Simulation summary

At the r2SCAN with semicore states level, an O atom (bonded to 1 In and 2 Ga at 1.83 to 2.24 Å) in amorphous 2:3:1 indium-gallium-zinc oxide (undefected host, quenched structure no. 2) (remark: such values missed their lab check; a learned potential made the glass) shows an oxygen-17 quadrupolar coupling C_Q of 5.78 MHz.
At the r2SCAN meta-GGA level, an In atom (bonded to 5 O; to 6 O without the defect; 2.50 Å from the defect) at an O vacancy holding two H (charge +2; as one H on metal and a hydroxyl; the missing O was bonded to 3 In and 1 Zn; nearest metals Zn at 1.7 Å, In at 2.2 Å, In at 2.3 Å, In at 2.5 Å and Zn at 3.0 Å) in amorphous InGaZnO4 (remark: such values missed their lab check, which had only other elements; a learned potential made the glass) shows a QCC C_Q for In-115 of 185 MHz and a quadrupole asymmetry parameter η of 0.45.
According to rev-vdW-DF2, the H_Sc defect 0.2 Å beneath the Al/Sc-terminated (111) surface of Al3Sc (H sits at the side of the vacancy, whose formation is included) has a vertical offset of H above the highest atoms of the clean substrate of 0.82 angstrom, a H displacement from the ideal lattice site of 2.17 angstrom, a H–Al NN distance of 1.80 angstrom, a Bader charge of the hydrogen atom of -0.82 e and a Δr_max (host atoms) of 0.16 angstrom.
According to optB88-vdW on rev-vdW-DF2 geometries, an ordered monolayer of the carboxylic acid C13H10O2 (R-COOH → RCOO* + ½ H2, R = biphenyl-4-yl) on pristine (110) facet of W (4.04 molecules per square nanometre, with 2 in the computational cell) (remark: not checked against measurements; noisy by about 0.05 eV) has a work function of the bare surface of 5.07 eV.
At the r2SCAN meta-GGA level, a H interstitial in cuprite (Cu2O) (most stable configuration on the diffusion path) (remark: not checked against measurements) shows a P_min (q = +1, E_F at VBM), lowest principal value of the elastic dipole tensor P_ij (P > 0 for expansion) of 0.3 eV, an elastic dipole tensor, middle principal component, q = +1, E_F at VBM, positive if the defect expands the lattice of 0.3 eV and a largest principal value of the elastic dipole tensor in charge state +1 with the Fermi level at the VBM (positive for lattice expansion) of 1.6 eV.
At the transition-state theory on rev-vdW-DF2//r2SCAN+rVV10 level, the etch step (*Si)2(*SiH)Si(OH) + HF(g) → (*Si)(*SiH)SiF(OH) + *SiH (HF breaking the Si-Si back bond) on (2×1) Si(100) with one hydrogen atom chemisorbed on each atom of the surface dimers (simulation box with 1.18 nm² in-plane area) (remark: r2SCAN+rVV10 missed its lab check on barriers; a lower path may exist) shows a log10 of the reaction rate per free site in s⁻¹ from the gas phase at 1 Torr and 25 °C of -16.2, a log10 of the reaction rate per free site in s⁻¹ from the gas phase at 1 Torr and 250 °C of -8.2, a log10 of the reaction rate per free site in s⁻¹ from the gas phase at 1 Torr and 600 °C of -3.8, a log base 10 of the per-second reaction rate constant of the adsorbed species at 25 °C of -14.3, a log base 10 of the per-second reaction rate constant of the adsorbed species at 250 °C of -2.9 and a log base 10 of the per-second reaction rate constant of the adsorbed species at 600 °C of 3.1.
According to HSE06 hybrid DFT, C-site Be in 4H-SiC [P63mc, #186] (at the k site of C, total magnetic moment 1 μ_B for q = -1 and 0 μ_B for q = -2) (remark: the same atoms are lower as another defect; such energies were too low in their lab check) has a photon energy of vertical emission on electron capture at charge -1, if radiative of 0.51 eV, a vertical optical ionization energy, electron to the conduction band, initial charge state -2 of 1.34 eV, a vertical emission energy for radiative hole capture at charge state -2 of 1.81 eV and a vertical optical transition energy for hole ionization at q = -1 of 2.63 eV.
According to PBEsol ΔSCF on HSE06 geometries, an O atom (bonded to 1 Al at 1.73 Å and 2 In at 2.16 to 2.23 Å; 0.2 Å into the amorphous Al2O3 from the interface) in a stack of amorphous Al2O3 film on bixbyite-phase In2O3(001) (remark: atoms' shifts narrowly missed their lab check; one small model of the interface; includes this model's interface dipole) has a core-level O 1s binding-energy shift (relative to the mean line inside the bixbyite In2O3) of -0.21 eV, an initial-state part of the O 1s shift (relative to the mean line inside the bixbyite In2O3) of -0.79 eV and a final-state (screening) part of the O 1s shift (relative to the mean line inside the bixbyite In2O3) of 0.58 eV.
At the rev-vdW-DF2 level, MoO2(CH3C(O)CHC(CH2)O)(acac) adsorbed on Mo(111) (acac: acetylacetonate) shows a net charge of the adsorbed species by Bader analysis of -4.14 e, an adsorption-induced work function shift Δφ for a surface area of 1.55 nm² per adsorbate of -0.35 eV and a highest harmonic wavenumber of the adsorbate of 3091 cm⁻¹.
According to r2SCAN+rVV10//rev-vdW-DF2, the dissociation of adsorbed CH4 into adsorbed CH3 and H on Pt(111) (remark: the same calculation in rev-vdW-DF2 missed its lab check) has a barrier height from the adsorbed reactant to the transition state of 0.57 eV and a transition-state energy referenced to the vapor-phase reactant of 0.36 eV.
At the PBE0-D3(BJ)//ωB97X-D3(BJ) level, gaseous Ge(SMe)4 (name: tetrakis(methanethiolato)germane) (remark: not checked against measurements) shows a vertical ionization energy of 8.38 eV, an adiabatic ionization potential of 7.98 eV, an adiabatic electron affinity of 0.63 eV and a VDE (anion) of 1.98 eV.
According to harmonic transition-state theory on optB88-vdW//rev-vdW-DF2, the reaction Ta((CH3)3CN)(CH3NCH2)(N(CH3)2)2* → Ta((CH3)3CN)(N(CH3)2)2* + CH3NCH2* on N-terminated ε-TaN(10-11) (remark: the same calculation in rev-vdW-DF2 missed its lab check on barriers) has a 200 °C forward rate constant, log10(k/s⁻¹) of 10.2, a 300 °C forward rate constant, log10(k/s⁻¹) of 10.7, a 400 °C forward rate constant, log10(k/s⁻¹) of 11.0 and a log10 of the backward rate constant in site⁻¹ s⁻¹ at 300 °C and unit coverages of -8.2.
According to RPBE ΔSCF on r2SCAN+rVV10 geometries, a surface Si atom (bonded to 4 Ti, and to 2 C and W of the adsorbate; 0.2 Å above the adsorbate-free surface's top heavy atom) beside intact adsorbed W(CO)6 on bare C54-TiSi2(001) (coverage 0.64 per nm²) (remark: its lab check passed, but had no case like this; the thin slab distorts; the surface is metastable, as it has a lower form; at best metastable, as a reacted form is lower) has a Si 2p3/2 core-level binding energy relative to E_F (calibrated against one experimental peak) of 99.80 eV and an E_B(Si 2p3/2) − E_B(substrate Si 2p3/2) of 0.72 eV.
At the LAK + Boltzmann transport with a constant mean free path level, C15 LaRh2 [Fd-3m, #227] (structure optimized with r2SCAN) (remark: not checked against measurements) shows a Δρ_⊥/ρ_0 (orbital, averaged over three axes, Bλ = 100 T·nm) of 1.9 %, a Δρ_⊥/ρ_0 (orbital, averaged over three axes, Bλ = 1000 T·nm) of 52 %, an orbital magnetoresistance with field parallel to current (average of three axes, B times mean free path = 100 T nm) of 0.60 % and an orbital magnetoresistance with field parallel to current (average of three axes, B times mean free path = 1000 T nm) of 10 %.
According to ωB97M-V//ωB97X-D3(BJ), gaseous Zr(NEt2)2⁻ (doublet, anion of: bis(diethylamido)zirconium) has a ΔE_elec (quartet − doublet) of 0.54 eV.
According to LAK on r2SCAN geometries, an O atom (bonded to 3 In and 1 Zn at 1.94 to 2.33 Å) in amorphous 3:1:2 indium-gallium-zinc oxide (undefected host, quenched structure no. 1) (remark: such values missed their lab check; a learned potential made the glass) has an oxygen-17 quadrupolar coupling C_Q of 1.64 MHz.
According to r2SCAN+rVV10//rev-vdW-DF2, the reaction iPr-amd* + O* → CH3CH(CH2)NC(CH3)NCH(CH3)CH3* + OH* on Co(0001) (iPr-amd: N,N'-diisopropylacetamidinate) (remark: the same calculation in rev-vdW-DF2 missed its lab check; its magnetic state may differ from rev-vdW-DF2's) has an activation energy relative to the separately adsorbed reactants of 1.28 eV.
At the r2SCAN meta-GGA level, an O atom (bonded to 1 In and 2 Ga; 2.95 Å from the defect) at interstitial H (charge +1; as a hydroxyl; nearest metals Zn at 2.4 Å, Zn at 2.5 Å, In at 2.6 Å, Zn at 2.7 Å and Zn at 3.0 Å) in amorphous 1:3:2 indium-gallium-zinc oxide (remark: not checked against measurements; a learned potential made the glass; without the cell's charged background, about 0.2 eV higher per unit of positive charge; with the core hole its sign may differ) shows an initial-state O 1s core-level shift (CLS) from the mean O binding energy in the defect-free film of 0.12 eV and an initial-state O 1s core-level shift (CLS) from the same atom's binding energy in the pristine structure of -0.12 eV.
According to HSE06 hybrid DFT, an oxygen divacancy in α-quartz SiO2 (charge -1, spin 1/2, about C2 symmetry, nucleus: O with 2 Si at 1.61 to 1.67 Å, 3.61 Å from the atom with the most spin, mean of 2 alike) has a smallest-magnitude principal value of the ¹⁷O hyperfine tensor of -5.17 MHz, a ¹⁷O HFC principal value A_ii (second largest in magnitude) of -5.26 MHz, a ¹⁷O principal hyperfine coupling constant (largest in magnitude) of -7.93 MHz and a core spin-polarisation contribution to A_iso(¹⁷O) of 0.36 MHz.
At the ωB97X-D3(BJ) level, gaseous Ga(CH2Ph)Cl2⁻ (doublet, anion of: (benzyl)dichlorogallium) shows a Hirshfeld spin population ρ_spin of each Cl of 0.08.
According to r2SCAN meta-GGA, the (431) twin boundary in C11b-structured MoSi2 has a maximum interstitial hole radius (hole center to nearest nucleus) of 2.23 angstrom.
At the HSE06 hybrid DFT level, an As interstitial in tetragonal BaTiO3 (remark: the perfect host is probably unstable at 0 K) shows a d_NN(As–O) at q = +5 of 1.72 angstrom, a d_NN(As–O) at q = +4 of 1.80 angstrom, a d_NN(As–O) at q = +3 of 1.88 angstrom and a d_NN(As–O) at q = -1 of 1.76 angstrom.
According to r2SCAN meta-GGA, H at the Cu(111)/C-terminated 3C-SiC(-1-1-1) coincidence interface (substituting at the Cu site of greatest compression, areal density one solute per 0.72 nm², 13:9 cell matching, rotation angle 13.9°, SiC in-plane strains of -1.4% and -1.4%) (remark: not checked against measurements; an idealized interface, with no sites tried inside the SiC) has an E_seg relative to an interstitial site in bulk Cu (negative if bound) of -0.48 eV.
According to r2SCAN-D4/SMD//B3LYP-D4 with 12 explicit outer waters, the complexation equilibrium [Sr(H2O)9]²⁺ + NO3⁻ ⇌ [Sr(NO3)(H2O)8]⁺ + H2O in water (ligand, in any protonation state: nitrate) (remark: the same calculation in ωB97M-V/SMD missed its lab check; the method's mean absolute error on like measurements is 1.9 log units) has a lg K for complex formation at 25 °C of 1.5.
At the optB88-vdW//r2SCAN+rVV10 level, Mo(CO)6 adsorbed on amorphous WO3 with an OH density of 4.1 nm⁻², as a model of native W oxide (1.46 nm² of surface per supercell) (remark: not checked against measurements; one patch of a glass that a learned potential made) shows an energy of molecular adsorption, with negative values meaning bound of -0.72 eV.
At the ωB97M-V//ωB97X-D3(BJ) level, gaseous BMe(OH2) (name: aqua(methyl)boron) shows a ΔE_relax (cation, neutral geometry → cation geometry) of -2.97 eV.
At the ωB97M-V//ωB97X-D3(BJ) level, the gas-phase dissociative ionization e⁻ + SnF2(OH)2 → SnF(OH)2⁺ + F + 2 e⁻ (remark: not checked against measurements) shows a thermochemical reaction threshold ΔE(0 K) of 13.40 eV.
According to RPBE//rev-vdW-DF2, CH2CHCC* → CHCHCC* + H* on the Al-terminated Al3Ta(110) surface (remark: not checked against measurements) has a ΔE_r (each adsorbed species calculated separately) of 0.55 eV.
According to B3LYP-D4/C-PCM with no outer waters, aqueous [NbF5(H2O)2] (pentagonal bipyramidal, singlet) has a shortest Nb–F bond distance of 1.904 angstrom, a greatest distance from Nb to a bonded F atom of 1.936 angstrom and a bond length R(Nb–OH₂) of 2.226 angstrom.
At the r2SCAN-D4//ωB97X-D3(BJ) level, gaseous GeHI2 (name: diiodogermyl radical) (remark: not checked against measurements; probably a little low, as the bonds to iodine come out too short) shows a VEA of 2.24 eV and a VDE (anion) of 3.39 eV.
At the PBEsol on r2SCAN geometries level, the intrinsic-type stacking fault on the (111) plane of BAs [F-43m, #216] (normal strain of +3% across the plane (positive = tensile), σ_⊥ held at the resulting value and its work included) shows a −eΔφ across the fault, going toward the cation face (φ = electrostatic potential) of -0.038 eV.
At the r2SCAN+rVV10 level, P42/nmc Hf0.5Zr0.5O2 containing 6.25 cation% Al, 6.25 cation% Gd and compensating vacancies on 3.12% of O sites (relaxed lattice parameters and positions (zero stress), one Hf14Zr14Al2Gd2O62 SQS, no configurational averaging) (remark: not checked against measurements; the tetragonal cell is distorted, and is tetragonal only on average) shows a min(a_pc, b_pc, c_pc) of 5.095 angstrom, a length of the middle pseudocubic axis of 5.100 angstrom and a largest of the three pseudocubic cell lengths of 5.154 angstrom.